{"compound": "Zn₉Mn₃P₈O₃₂", "space_group": "P1̄", "method": "r2SCAN+U", "calculated Eg [eV]": 3.3}